When an isolated [21̄1̄0] nanowire with a diameter of 1.06 nm, made of Al₃Cu₂ (space group No. 164) (25 atoms per repeat, as Al15Cu10) is calculated with r2SCAN meta-GGA, the proportion of bulk bonds up to 3 Å long missing from the unrelaxed as-cut structure is 22 % and the fraction of undercoordinated atoms in the ideal bulk-cut structure is 68 %.
We ran r2SCAN meta-GGA on an isolated [110] nanowire with a diameter of 0.63 nm, made of Al₃Ru₂ (space group No. 139) (10 atoms per repeat, as Al6Ru4) and found that its proportion of bulk bonds up to 3.18 Å long missing from the unrelaxed as-cut structure is 43 % and its fraction of undercoordinated atoms in the ideal bulk-cut structure is 100 %.